Simulation summary

At the r2SCAN+rVV10 level, the band of the bend of SiH bonded to three Si (4 modes per cell) at the reacting site before the step Si2H6(g) → SiH3* + SiH3* (at two bonded surface atoms (bare Ge and bare Ge)) on Si(110) covered with hydrogen except at the reacting site (1.3 nm² cell) shows a lowest harmonic frequency in the band of 617 cm^-1 and a highest harmonic frequency in the band of 635 cm^-1.
At the r2SCAN+rVV10 level, the band of the skeletal bend at C bonded to three C (2 modes per cell) at the reacting site after the step O-H* + Hf(MeCp)2Me(OMe) → O-Hf(MeCp)2(OMe)* + CH4 on hydroxylated α-Al2O3(0001), with 15.3 bridging OH per nm² (1.4 nm² cell) (remark: such values missed their lab check in r2SCAN+rVV10; the product may have lower forms) shows a lowest harmonic frequency in the band of 647 cm^-1 and a highest harmonic frequency in the band of 661 cm^-1.
According to r2SCAN+rVV10, the band of the rock of CH3 bonded to N (mixed with the N-C stretch of CH2 bonded to C and N; rock of CH3 bonded to C; the higher in wavenumber of 2 such; 2 modes per cell) at the reacting site after the step O-H* + Hf(NEtMe)4 → O-Hf(NEtMe)3* + HNEtMe on amorphous SiO2 slab bearing 4.1 OH per square nanometer of surface (1.5 nm² cell) (remark: such values missed their lab check in r2SCAN+rVV10; one small patch, and a learned potential made the glass; the product may have lower forms) has a lowest harmonic frequency in the band of 1222 cm^-1 and a highest harmonic frequency in the band of 1245 cm^-1.
At the r2SCAN+rVV10 level, the band of the antisymmetric deformation of CH3 bonded to Si (4 modes per cell) at the reacting site after the step N-H* + SiMe3Cl → N-SiMe2Cl* + CH4 on (0001) surface of β-Si3N4 bearing 6.0 NH2 and 6.0 NH per square nanometer (1.5 nm² cell) (remark: such values missed their lab check in r2SCAN+rVV10; the product may have lower forms) shows a lowest harmonic frequency in the band of 1434 cm^-1 and a highest harmonic frequency in the band of 1451 cm^-1.
At the r2SCAN+rVV10 level, the band of the antisymmetric deformation of CH3 bonded to Si (6 modes per cell) at the reacting site after the step O-H* + SiMe3(NMe2) → O-SiMe3* + HNMe2 on hydroxylated monoclinic HfO2(001), with 7.6 bridging OH per nm² (1.1 nm² cell) (remark: such values missed their lab check in r2SCAN+rVV10; the product may have lower forms) shows a lowest harmonic frequency in the band of 1432 cm^-1, a highest harmonic frequency in the band of 1465 cm^-1, a harmonic wavenumber ν̃ probed by a surface-normal electric field of 1459 cm^-1 and an infrared absorption wavenumber (harmonic approx., in-plane field) of 1450 cm^-1.
At the r2SCAN+rVV10 level, the band of the wag of OH2 bonded to Al (the higher in wavenumber of 2 such; 2 modes per cell) on AlN(0001) with 0.75 ML OH and 0.25 ML H2O on the top-layer Al atoms (1.0 nm² cell) (remark: the slab has an unscreened polarization field; noisy force constants) shows a lowest harmonic frequency in the band of 1047 cm^-1 and a highest harmonic frequency in the band of 1068 cm^-1.
At the r2SCAN+rVV10 level, the band of the torsion of CH3 bonded to Si (2 modes per cell) at the reacting site after the step Si-H* + SiMe3(NMe2) → Si-SiMe3* + HNMe2 on 4H-SiC(0001), with one H on each top Si atom (1.0 nm² cell) (remark: the product may have lower forms; less sure, as it couples to atoms that were held) shows a lowest harmonic frequency in the band of 312 cm^-1 and a highest harmonic frequency in the band of 321 cm^-1.
According to r2SCAN+rVV10, the band of the bend of GeH bonded to three Ge (6 modes per cell) at the reacting site after the step Ge-H* + Hf(NMe2)4 → Ge-Hf(NMe2)3* + HNMe2 on H-passivated Ge(100)-2×1 surface made up of H–Ge–Ge–H dimers (1.3 nm² cell) (remark: the product may have lower forms) has a lowest harmonic frequency in the band of 548 cm^-1 and a highest harmonic frequency in the band of 582 cm^-1.
At the r2SCAN+rVV10 level, the band of the antisymmetric Si-H stretch of SiH3 bonded to Si (4 modes per cell) at the reacting site after the step Si2H6(g) → SiH3* + SiH3* (at the two atoms of one dimer (bare Si and bare Si)) on otherwise H-terminated Si0.5Ge0.5(001)-(2×1) (2.5 nm² cell) (remark: the product may have lower forms) shows a lowest harmonic frequency in the band of 2205 cm^-1 and a highest harmonic frequency in the band of 2211 cm^-1.
At the r2SCAN+rVV10 level, the band of the antisymmetric deformation of CH3 bonded to Si (6 modes per cell) at the reacting site after the step O-H* + SiMe3(NMe2) → O-SiMe3* + HNMe2 on hydroxylated wurtzite ZnO(0001) slab carrying 5.6 bridging OH groups per square nanometer (1.1 nm² cell) (remark: such values missed their lab check in r2SCAN+rVV10; the slab has an unscreened polarization field; the product may have lower forms) shows a lowest harmonic frequency in the band of 1432 cm^-1 and a highest harmonic frequency in the band of 1463 cm^-1.